[PET-MAD-S 1.6 (machine-learned potential)] Ga₅N₄P (R3m): second-order elastic constant C44 = 74.00 GPa, Poisson's ratio (Voigt–Reuss–Hill average) = 0.278, empirical Vickers hardness estimate = 12.06 GPa, polycrystalline longitudinal sound velocity = 6.790 km s⁻¹, polycrystalline shear wave velocity = 3.766 km s⁻¹, θD from elastic constants = 533.3 K
[DFT-LDA] ZrTi₃Co₂Ge₂ (Pm): electronic density of states near the Fermi level (within about 0.2 eV) = 0.893 states/eV per atom
[WC] CsRbCu₄As₂ (Pmm2): V/N = 23.1 A^3/atom
[PET-OMat-S (machine-learned potential)] MoGa₁₂ (Im-3): incompressibility = 9 GPa